- Ni2TiSn [Fm-3m]: GGA-PBE cell length a 6.124 Å; vs experimental value: a = 6.09 Å (L2_1)
- Cl3Sc [R-3]: RPBE cell length a 6.617 Å, unit-cell edge length c 21.768 Å; vs experimental value: a = 6.384, c = 17.78 Å (BiI3 type)
- GaV4S8 [F-43m]: vdW-DF2 c33 105 GPa, c44 46.9 GPa, c66 46.9 GPa
- InNi2Ti [Fm-3m]: MS2 magnetic moment per atom 0.03 μ_B/atom